crystal, symmetry, method, remark, result
KAlSiS4, I-4, r²SCAN+rVV10, -, maximum phonon frequency 572 1/cm; highest LO phonon frequency at Γ 572 1/cm; centroid of the phonon DOS 261 1/cm; Debye temperature θD from the average phonon frequency 500 K; largest gap in the vibrational density of states (VDOS) 20 1/cm; zero-point energy (ZPE) 48.5 meV/atom
NaTbP2S6, #2, r2SCAN meta-GGA, -, maximum phonon frequency 640 1/cm; highest LO phonon frequency at Γ 638 1/cm; centroid of the phonon DOS 250 1/cm; Debye temperature θD from the average phonon frequency 480 K; largest gap in the vibrational density of states (VDOS) 85 1/cm; zero-point energy (ZPE) 46.5 meV/atom
BaCaV2O7, #62, r2SCAN meta-GGA, -, maximum phonon frequency 1001 1/cm; highest LO phonon frequency at Γ 1001 1/cm; centroid of the phonon DOS 371 1/cm; Debye temperature θD from the average phonon frequency 711 K; largest gap in the vibrational density of states (VDOS) 154 1/cm; zero-point energy (ZPE) 68.9 meV/atom
GaGeMoO6, P42nm, r²SCAN+U, -, maximum phonon frequency 841 1/cm; centroid of the phonon DOS 413 1/cm; Debye temperature θD from the average phonon frequency 793 K; largest gap in the vibrational density of states (VDOS) 0 1/cm; zero-point energy (ZPE) 76.9 meV/atom; isochoric specific heat capacity (298 K) 0.480 J/g·K
M-type yttrium tantalate, -, r2SCAN meta-GGA, -, maximum phonon frequency 837 1/cm; highest LO phonon frequency at Γ 834 1/cm; centroid of the phonon DOS 367 1/cm; Debye temperature θD from the average phonon frequency 705 K; largest gap in the vibrational density of states (VDOS) 0 1/cm; zero-point energy (ZPE) 68.3 meV/atom
Dy(SeO3)Cl, #62, r2SCAN meta-GGA, -, maximum phonon frequency 909 1/cm; highest LO phonon frequency at Γ 909 1/cm; centroid of the phonon DOS 305 1/cm; Debye temperature θD from the average phonon frequency 585 K; largest gap in the vibrational density of states (VDOS) 98 1/cm; zero-point energy (ZPE) 56.7 meV/atom
copper germanate (CuGeO3), #14, r2SCAN meta-GGA, -, maximum phonon frequency 800 1/cm; highest LO phonon frequency at Γ 800 1/cm; centroid of the phonon DOS 391 1/cm; Debye temperature θD from the average phonon frequency 750 K; largest gap in the vibrational density of states (VDOS) 36 1/cm; zero-point energy (ZPE) 72.8 meV/atom
In2GeSe, #122, r²SCAN+rVV10, "may be too low, without LO-TO splitting", maximum phonon frequency 247 1/cm
PrIr2B2, #70, r2SCAN meta-GGA, -, maximum phonon frequency 800 1/cm; centroid of the phonon DOS 283 1/cm; Debye temperature θD from the average phonon frequency 543 K; largest gap in the vibrational density of states (VDOS) 118 1/cm; zero-point energy (ZPE) 52.7 meV/atom; isochoric specific heat capacity (298 K) 0.188 J/g·K
CaSnIrO6, #163, r2SCAN meta-GGA, -, maximum phonon frequency 704 1/cm; centroid of the phonon DOS 366 1/cm; Debye temperature θD from the average phonon frequency 702 K; largest gap in the vibrational density of states (VDOS) 73 1/cm; zero-point energy (ZPE) 68.0 meV/atom; isochoric specific heat capacity (298 K) 0.379 J/g·K
L12 NbZn3, -, r2SCAN meta-GGA, -, maximum phonon frequency 252 1/cm; centroid of the phonon DOS 166 1/cm; Debye temperature θD from the average phonon frequency 318 K; largest gap in the vibrational density of states (VDOS) 0 1/cm; zero-point energy (ZPE) 30.8 meV/atom; isochoric specific heat capacity (298 K) 0.326 J/g·K
InAlSnF6, #8, r²SCAN+rVV10, -, maximum phonon frequency 672 1/cm; highest LO phonon frequency at Γ 672 1/cm; centroid of the phonon DOS 260 1/cm; Debye temperature θD from the average phonon frequency 498 K; largest gap in the vibrational density of states (VDOS) 80 1/cm; zero-point energy (ZPE) 48.3 meV/atom
bismuth oxyselenide (Bi2O2Se), #139, r2SCAN meta-GGA, -, maximum phonon frequency 514 1/cm; highest LO phonon frequency at Γ 513 1/cm; centroid of the phonon DOS 198 1/cm; Debye temperature θD from the average phonon frequency 379 K; largest gap in the vibrational density of states (VDOS) 62 1/cm; zero-point energy (ZPE) 36.8 meV/atom
Lu2V2O7, #1, r²SCAN+U, -, maximum phonon frequency 863 1/cm; highest LO phonon frequency at Γ 858 1/cm; centroid of the phonon DOS 354 1/cm; Debye temperature θD from the average phonon frequency 680 K; largest gap in the vibrational density of states (VDOS) 0 1/cm; zero-point energy (ZPE) 65.9 meV/atom
RbCuO2, #63, r2SCAN meta-GGA, -, maximum phonon frequency 719 1/cm; highest LO phonon frequency at Γ 719 1/cm; centroid of the phonon DOS 304 1/cm; Debye temperature θD from the average phonon frequency 584 K; largest gap in the vibrational density of states (VDOS) 103 1/cm; zero-point energy (ZPE) 56.6 meV/atom
Cs3Mo2Br9, #194, r²SCAN+U+rVV10, -, maximum phonon frequency 254 1/cm; highest LO phonon frequency at Γ 253 1/cm; centroid of the phonon DOS 104 1/cm; Debye temperature θD from the average phonon frequency 200 K; largest gap in the vibrational density of states (VDOS) 43 1/cm; zero-point energy (ZPE) 19.4 meV/atom